Within r²SCAN, the (001) facet of barium titanium oxide BaTiO3 (space group C2/c, #15) (8.9 Å film) is found to have an ionization energy of 5.73 eV. Within optB88-vdW, a neutral Sc antisite on the Sb site in strontium scandium antimonide SrScSb (space group P4/nmm, #129) (24-atom cell) is found to have a density of states within about 0.4 eV of the Fermi level of 1.189 states/eV per atom. the cobalt nickel telluride Co2NiTe6 (space group P-31m, #162) was studied in DFT-LDA, where its shear modulus (Hill average) equals 29.61 GPa, its Young's modulus (Hill average) equals 77.50 GPa, its elastic constant C11 equals 143.6 GPa, its elastic constant C12 equals 64.23 GPa, its elastic constant C13 equals 41.27 GPa and its elastic constant C33 equals 73.12 GPa. The (100) surface of CaPtAl (space group P4/nmm) (4.2 Å film) was studied in MS0 (remark: doubtful), where its density of states within about 0.2 eV of the Fermi level equals 0.587 states/eV per atom. A (111) film of Nb (about 11 Å thick, with W for the outermost Nb) was studied in GGA-PBEsol, where its density of states within about 0.2 eV of the Fermi level equals 1.249 states/eV per atom. Within MS1, a Cl atom occupying an O lattice site (site 4 of 4) in magnesium zinc oxide Mg3Zn4O7 (space group Imm2, #44) (1 in 14) is found to have a calculated widest gap near the Fermi level of 1.822 eV and a calculated gap between filled and empty levels of 0.000 eV. Within GGA-PBEsol, the (010) facet of francium zinc telluride Fr2Zn2Te3 (space group C2/m, #12) (8.9 Å film) (remark: doubtful: the cells may differ in a second way, such as a distortion that only some of them made, so their differences needn't come from the stated change) is found to have a surface energy of 0.14 J/m². A Li atom occupying a Zn lattice site in W-Rh-Zn compound W2Rh9Zn (space group P4/mmm, #123) (1 in 4) was studied in r²SCAN, where its substitution energy equals 0.56 eV.